{"formula": "zinc-blende InSb", "sg": "F-43m", "xc": "the study of doping limits (r2SCAN+rVV10, against HSE06's band edges)", "p-type doping limit above the valence-band top [eV]": -0.76, "n-type doping limit below the conduction-band bottom [eV]": -0.76}
{"formula": "MoAgO3", "sg": "#221", "case": "V_O⁰ center", "xc": "r²SCAN", "change of the net moment by a vacancy [μB]": 0.00}
{"formula": "Zn10Sc4Sr3", "sg": "#187", "xc": "r2SCAN+rVV10", "density [g/cm³]": 4.68, "energy above competing phases [meV/atom]": 15, "cohesive energy [eV/atom]": 2.67, "states at Fermi level [per eV per atom]": 0.58}
{"formula": "Pd2Co4CuTe12", "sg": "#8", "xc": "r2SCAN+rVV10", "net magnetic moment [μB/atom]": 0.00}